Calculated properties

At the HSE06-D3(BJ)//r2SCAN+rVV10 with a ωB97M-V cluster correction level, the etch step (*Ge)(*GeH)2Ge(OH) + H2O(g) + NH3(g) → (*GeH)2Ge(OH)2 + *GeH + NH3(g) (H2O breaking the Ge-Ge back bond, with NH3 as the proton's relay) on hydrogen-terminated germanium (110) with one Ge-H bond per top-layer atom (cell area 1.36 nm²) (remark: r2SCAN+rVV10 missed its lab check on barriers; a higher saddle may lie on the way; the saddle covers only a later part of the step) shows an activation energy from the adsorbed state of 2.02 eV and a barrier height relative to the separated reactants of 1.23 eV.

At the RPBE//r2SCAN+rVV10 level, the etch step (*N)2(*NH)SiCl + H2O(g) → (*N)(*NH)SiCl(OH) + *NH (H2O breaking the Si-N back bond (to *N)) on β-Si3N4(0001) with Cl and NH coverages of 6.0 and 6.0 nm⁻² (cell area 1.50 nm²) (remark: r2SCAN+rVV10 missed its lab check on barriers) shows an activation energy from the adsorbed state of 2.80 eV, a barrier height relative to the separated reactants of 2.83 eV and a reverse barrier of 1.94 eV.

At the RPBE//r2SCAN+rVV10 level, the reaction O-AlMeCl* + H → O-AlMe* + HCl (ligand's removal by a hydrogen atom; following O-H* + AlMe2Cl → O-AlMeCl* + CH4; the grafted Al is bonded to one O and one OH of the surface) on α-cristobalite SiO2(101) with 4.9 single silanols per nm² (1.63 nm² cell) (remark: not checked against measurements) shows an activation energy from the adsorbed state of 0.80 eV, an ETS relative to the separated reactants of 0.88 eV, a reverse barrier height measured from the adsorbed product state of 0.34 eV and an effective barrier with desorption included (largest climb from any state to a later one along the reaction path) of 0.88 eV.

According to HSE06-D3(BJ)//r2SCAN+rVV10, the reaction SiF4(g) → SiF3* + F* (dissociative adsorption; SiF3 goes to the Si rest atom and F to the Si adatom) at an adatom and the nearest rest atom (bare Si and bare Si) on clean Si(111)-2×2 with adatoms (cell area 1.54 nm²) (remark: r2SCAN+rVV10 missed its lab check on barriers) has an activation energy from the adsorbed state of 0.28 eV, an ETS relative to the separated reactants of -0.03 eV, a reverse barrier of 1.89 eV and an overall kinetic barrier (largest E_later − E_earlier over all pairs of states) of 0.28 eV.

According to RPBE//r2SCAN+rVV10, the reaction O-H* + ZnEt2 → O-ZnEt* + C2H6 (first ligand exchange) on hydroxylated α-Al2O3(0001) surface with 5.1 nm⁻² terminal and 5.1 nm⁻² bridging OH (cell area 1.37 nm²) (remark: r2SCAN+rVV10 missed its lab check on barriers) has an activation energy from the adsorbed state of 1.01 eV, an ETS relative to the separated reactants of 1.55 eV, a reverse barrier height measured from the adsorbed product state of 2.57 eV and an effective barrier with desorption included (largest climb from any state to a later one along the reaction path) of 1.55 eV.